Simulation summary

Crystal, System, Method, Remark, ¹⁷O quadrupolar coupling constant C_Q [MHz]
amorphous InGaZnO4, "O atom (bonded to 3 In and 1 Ga at 1.89 to 2.52 Å), defect-free, quenched sample 1", r2SCAN with semicore states, such values missed their lab check; a learned potential made the glass, 3.45